Crystal & Symmetry & Case & Functional & Remark & Result \\
\hline
Al(CH3)3 adsorbed on Al/Rh-terminated RhAl(110) precovered with 3.0 CH2CHCH2 per nm² & - & 1.01 nm² cell & rev-vdW-DF2 & - & shortest Al–Rh bond length between adsorbate and surface 2.52 Å; shortest Al(adsorbate)–Al(surface) bond length 3.00 Å; shortest C–Rh bond length between adsorbate and surface 2.23 Å; longest Al-C bond length in the adsorbate 2.32 Å; d_Al–H of the adsorbed species 1.96 Å \\
γ-InSe (R3m) with 3.12 % of the Se atoms substituted by N, i.e. 5.3×10²⁰ N per cm³ & - & bulk layered crystal, neutral periodic doping, site neighboring 3 In on the upper (+z) half of its layer, lattice not relaxed after doping (undoped r2SCAN+rVV10), site symmetry 3m, without SOC & r2SCAN on r2SCAN+rVV10 geometries & not checked against measurements; another form is close in energy, and other methods may prefer it; its carriers are neither clearly free nor bound; the valence band edge is ill-defined & dopant-induced shift ΔE of the lowest-lying sublevel of the minority-spin valence-band edge -0.255 eV; lowest Ev sublevel spectral weight (minority spin) 42 %; dopant-induced shift ΔE of the second-lowest sublevel of the minority-spin valence-band edge 0.289 eV; minority-spin spectral weight carried by the second-lowest level arising from the splitting of the valence band maximum (VBM) 54 % \\
thermal ALD of ZrSi2 on Si-terminated ZrSi2(021) (axes c < a < b) from Zr(N(CH3)2)4, then SiH4, then H2 & - & doses: 10 Pa for 2 s then 100 Pa for 10 s then 100 Pa for 10 s, with 5 s purges & a mean-field microkinetic model on RPBE//rev-vdW-DF2 (worse than guessing on published processes) & this model missed its lab check; growth from the precursor alone may be false; the model has no sink for the precursor's carbon, so any that stays limits growth; no growth of ZrSi2; that may be false, as this functional puts deposition too far uphill; not yet steady & net growth per cycle (GPC) of Si at 400 °C 0.025 atoms/nm²; net growth per cycle (GPC) of Zr at 400 °C 0.00 atoms/nm² \\
Mn at the Σ5 (001) twist grain boundary in fcc Ir & - & substituting for Ir, 2.71 solute atoms per nm² & PBEsol + Landauer transport & the same calculation in r2SCAN missed its lab check on pure metals' clean boundaries; what a magnetic solute adds depends strongly on the functional; may not be converged & specific resistance for spin-up electrons 1.37 fΩ m²; RA_↓ 1.56 fΩ m² \\
SiGe:Be (F-43m, N_Be = 7.3×10²⁰ cm⁻³, 3.12% of Si sites) & - & ordered alloy, periodically repeated neutral dopants, lattice constants fixed at the undoped r2SCAN values, no SOC & TASK on r2SCAN geometries & not checked against measurements & number of mobile holes per impurity atom 2 \\
bare W(110) surface & - & surface W atom (bonded to H and 10 W, and to Si of the adsorbate; level with the adsorbate-free surface's top heavy atom; one of 2 alike) beside reacted SiH2(NEt2)2 (split into C8H21N2Si (on W) and H (on W)), adsorption density 0.67 nm⁻² & r2SCAN on r2SCAN+rVV10 geometries & other products may be lower & ground-state Bader charge of W 0.17 e; Bader charge on core-ionised W, counting the hole's positive charge -0.47 e \\
the aqueous cleavage of the Zn-O bond of Zn(OH)(H2O)2-OSn(OH)3 (a cluster model of an oxide of In, Ga, Zn or Sn, such as IGZO or ITO) by OH⁻ & - & 3 further explicit waters, etchant at 1 mol/L, hydrolysis & ωB97M-V/SMD//B3LYP-D4 & this method missed its lab check; the metal has fewer neighbors than in many solids, so may react far more easily than its film; the metal may hold too few waters; ωB97M-V's barriers on metals are below measured ones; forms with a further bridge, which can be much lower, were left out & Gibbs free energy barrier at 25 °C (largest rise from the reactants or any preceding minimum) 35.4 kJ mol⁻¹; log10 of the per-bond transition state theory rate in s⁻¹ at 25 °C in 1 M etchant 6.6 \\
wurtzite AlN & P63mc & Ca on Al's site next to Hf on Al's site, charge -1, spin 1/2, about C1 symmetry, nucleus: Al with 4 N at 1.87 to 1.90 Å, 5.33 Å from the atom with the most spin & r2SCAN on HSE06 geometries & the isotropic part lacks core polarization & isotropic component of the aluminum-27 hyperfine interaction 32.4 MHz; ²⁷Al dipolar hyperfine coupling b (A∥ = a_iso + 2b) 1.28 MHz \\